First-principles data

Task: estimate the PBEsol result for NpSi₂ (neptunium silicide) (#15).
Answer: shortest Np–neighbor distance in the first coordination shell 2.963 angstrom and maximum first-shell Np–neighbour separation r_max 3.056 angstrom